{"formula": "ordered Hf0.75Zr0.25S1.75Se0.25", "sg": "#1", "case": "vanadium at the Hf position (site 2 of 3), site fraction 1/6", "xc": "PBEsol", "remark": "doubtful: it includes the strain energy of another functional's geometry", "substitution energy [eV]": 2.77}
{"formula": "Cd5ZnSe6", "sg": "#146", "case": "Al at the Cd position (site 2 of 3), site fraction 1/10", "xc": "AM05", "substitution energy [eV]": 0.63}
{"formula": "CuPt-ordered Ga0.5Al0.5As", "case": "In at the Al position, site fraction 1/7", "xc": "r2SCAN", "remark": "doubtful: it includes the strain energy of another functional's geometry", "substitution energy [eV]": 0.57}
{"formula": "rutile (TiO2)", "case": "Cl at the O position, site fraction 1/16", "xc": "LDA", "remark": "doubtful: it includes the strain energy of another functional's geometry", "substitution energy [eV]": 3.17}
{"formula": "ordered AlSb0.25P0.75", "sg": "#215", "case": "Si at the Sb position, site fraction 1/4", "xc": "MACE-MPA-0 (machine-learned potential)", "substitution energy [eV]": 0.34}
{"formula": "Ta3CN2", "sg": "#155", "case": "Bi at the Ta position, site fraction 1/12", "xc": "r2SCAN", "substitution energy [eV]": 6.21}
{"formula": "ordered Sn0.5Ge0.5O2", "sg": "#113", "case": "Bi at the Sn position, site fraction 1/4", "xc": "TPSS", "remark": "doubtful: it includes the strain energy of another functional's geometry", "substitution energy [eV]": 3.17}
{"formula": "TiSn2SSe5", "sg": "#8", "case": "Bi at the Sn position (next to 1 S and 5 Se), site fraction 1/6", "xc": "r2SCAN+rVV10", "remark": "doubtful: it includes the strain energy of another functional's geometry", "substitution energy [eV]": 0.77}
{"formula": "ordered SrHf0.5Zr0.5O3", "sg": "#87", "case": "La at the Sr position, site fraction 1/6", "xc": "PBEsol", "substitution energy [eV]": 0.71}
{"formula": "PtSeTe", "sg": "#8", "case": "Br at the Se position (site 2 of 3), site fraction 1/9", "xc": "LDA", "remark": "doubtful: it includes the strain energy of another functional's geometry", "substitution energy [eV]": 0.23}
{"formula": "W2MoVS8", "sg": "#25", "case": "Bi at the W position (site 2 of 2), site fraction 1/4", "xc": "PBE+D3(BJ)", "substitution energy [eV]": 5.18}
{"formula": "Ga2SbBi", "sg": "I-42d", "case": "Te substituting for Bi, 1 in 8", "xc": "r2SCAN+D4", "remark": "doubtful: it includes the strain energy of another functional's geometry", "substitution energy [eV]": -0.24}
{"formula": "Nb2O5", "sg": "#55", "case": "H at the O position (site 3 of 3), site fraction 1/20", "xc": "PBEsol", "substitution energy [eV]": 4.45}
{"formula": "Mo3CrN4", "sg": "#164", "case": "Co at the Cr position, site fraction 1/4", "xc": "PBEsol", "substitution energy [eV]": 1.33}
{"formula": "cristobalite-type GeO2", "sg": "#92", "case": "B at the Ge position, site fraction 1/8", "xc": "PBE", "substitution energy [eV]": 0.36}
{"formula": "SnSi2Ge3", "sg": "P3m1", "case": "Bi substituting for Ge (next to 4 Si), 1 in 12", "xc": "PBEsol", "remark": "doubtful: it includes the strain energy of another functional's geometry", "substitution energy [eV]": 1.12}
{"formula": "CuAl3", "sg": "#12", "case": "Sn at the Al position (next to 8 Al and 4 Cu), site fraction 1/27", "xc": "RPBE", "remark": "doubtful: it includes the strain energy of another functional's geometry", "substitution energy [eV]": 1.01}
{"formula": "ordered Mg0.125Zn0.875O", "sg": "#156", "case": "P at the O position (site 7 of 8), site fraction 1/24", "xc": "PW91", "remark": "doubtful: it includes the strain energy of another functional's geometry", "substitution energy [eV]": 4.94}
{"formula": "ordered PbZr0.5Ti0.5O3", "sg": "#6", "case": "F at the O position (next to 1 Zr), site fraction 1/18", "xc": "SevenNet-l3i5 (machine-learned potential)", "substitution energy [eV]": -0.93}
{"formula": "Mo3TlTe3", "sg": "#176", "case": "In at the Tl position, site fraction 1/4", "xc": "PET-MAD-S 1.6 (machine-learned potential)", "substitution energy [eV]": 0.38}
{"formula": "TaNbSSe3", "sg": "P3m1", "case": "Bi substituting for Se (site 2 of 6), 1 in 18", "xc": "PBE+D3(BJ)", "substitution energy [eV]": 1.51}
{"formula": "Nb2CSn MAX phase", "sg": "P63/mmc", "case": "As substituting for Sn, 1 in 8", "xc": "PBEsol", "substitution energy [eV]": -0.26}
{"formula": "ordered GaSb0.5As0.5", "sg": "#25", "case": "S at the As position (site 2 of 2), site fraction 1/6", "xc": "RPBE", "remark": "doubtful: it includes the strain energy of another functional's geometry", "substitution energy [eV]": 0.11}
{"formula": "Mo3Si", "sg": "#225", "case": "Ga at the Si position, site fraction 1/8", "xc": "PET-MAD-S 1.6 (machine-learned potential)", "substitution energy [eV]": 0.36}
{"formula": "Al3In", "sg": "I4/mmm", "case": "Cd substituting for Al (site 2 of 2), 1 in 24", "xc": "PET-MAD-S 1.6 (machine-learned potential)", "substitution energy [eV]": 0.14}
{"formula": "ordered GaTe0.25Se0.25S0.5", "sg": "#156", "case": "Sn at the Ga position (site 4 of 4), site fraction 1/16", "xc": "PBE+D3(BJ)", "remark": "doubtful", "substitution energy [eV]": 1.27}
{"formula": "WMo3Se4Te4", "sg": "P3m1", "case": "Sb substituting for Te (site 2 of 4), 1 in 12", "xc": "rVV10", "substitution energy [eV]": 1.00}
{"formula": "AgCu2Sn", "sg": "#31", "case": "In at the Sn position, site fraction 1/8", "xc": "PET-OMat-S (machine-learned potential)", "substitution energy [eV]": -0.05}
{"formula": "ordered Sn0.4Ge0.6", "sg": "#8", "case": "Al at the Ge position (site 6 of 6), site fraction 1/18", "xc": "PBEsol", "substitution energy [eV]": 0.29}
{"formula": "rock-salt GeC", "sg": "Fm-3m", "case": "N substituting for C, 1 in 16", "xc": "LAK", "remark": "doubtful: it includes the strain energy of another functional's geometry", "substitution energy [eV]": -2.09}
{"formula": "Y2Sc3N5", "sg": "Immm", "case": "O substituting for N (next to 4 Sc and 2 Y), 1 in 15", "xc": "PBEsol", "substitution energy [eV]": -3.25}
{"formula": "zinc-blende InSb", "sg": "F-43m", "case": "Sn substituting for In, 1 in 16", "xc": "PBE+D3(BJ)", "remark": "doubtful: it includes the strain energy of another functional's geometry", "substitution energy [eV]": 0.35}